compound	symmetry	case	functional	remark	ρ$_{0}$ [uOhm cm]	residual resistivity per unit defect concentration [μΩ cm per % of sites]
NiAl	Pm-3m	randomly placed Ag atoms on Al sites, 11.8 per 100 lattice sites, or 24% of the Al sites, atoms at rest, averaged over directions	LDA + Kubo-Greenwood on PBEsol geometries	-	16.1	1.4
NiSi	Pnma	random substitution of silicon by aluminum, 3.1 per 100 lattice sites, or 6% of the Si sites, atoms at rest, averaged over directions	LDA + Kubo-Greenwood on PBEsol geometries	the extrapolation to zero broadening is over 20% unsure	6.6	2.1
Ru	P6$_{3}$/mmc	random substitution of ruthenium by zinc, 3.1 per 100 lattice sites, atoms at rest, averaged over directions	LDA + Kubo-Greenwood on PBEsol geometries	-	17.2	5.5